DFT results

dielectric-dependent r2SCAN hybrid on r2SCAN geometries predicts that the perfect screw dislocation in AlSb (F-43m) (Burgers vector 1/2⟨110⟩, line along ⟨110⟩, core structure: glide set, reconstructed with a double period, dipole array with cores 21 Å apart) (remark: the same calculation in HSE06 missed its lab check) has a highest filled level above the bulk valence band (with a bulk gap of 1.92 eV) of 0.20 eV and a lowest empty level above the bulk valence band (with a bulk gap of 1.92 eV) of 1.32 eV.

DFT-HSE06 predicts that N on O's site in bixbyite In2O3 (Ia-3) (charge +3, 2 unpaired electrons, N relaxed off the site) has a distance from N to O (the nearest O among the neighbors of N and of its starting site) of 1.26 Å, a distance from N to In (the nearest In among the neighbors of N and of its starting site) of 2.31 Å, a distance from N to In (the 2nd nearest In among the neighbors of N and of its starting site) of 2.58 Å, a distance from N to In (the 3rd nearest In among the neighbors of N and of its starting site) of 2.63 Å and a distance from N to In (the 4th nearest In among the neighbors of N and of its starting site) of 3.26 Å.

ωB97X-D3(BJ) predicts that gaseous GaMe2(nPr)⁻ (doublet, anion of: dimethyl(propyl)gallium) (remark: the ion is at best metastable) has a zero-point energy of 4.424 eV.

r2SCAN ΔSCF on r2SCAN+rVV10 geometries predicts that a surface Ru atom (bonded to O and 9 Ru, and to 2 C and Ru of the adsorbate; 1.0 Å below the adsorbate-free surface's top heavy atom; one of 3 alike) beside intact adsorbed tricarbonyl(2,3-dimethylbutadiene)ruthenium on (2×2)-O/Ru(0001) (0.25 ML, hcp hollow) (at a coverage of 0.99/nm²) (remark: its lab check passed, but had no case like this; at best metastable, as a reacted form is lower) has a core-level Ru 3d5/2 binding energy (from the Fermi level, calibrated to one measured line) of 280.19 eV, a core-level Ru 3d5/2 binding-energy shift (relative to the substrate's own line) of 0.20 eV, an initial-state part of the Ru 3d5/2 shift (relative to the substrate's own line) of 0.22 eV and a final-state (screening) part of the Ru 3d5/2 shift (relative to the substrate's own line) of -0.02 eV.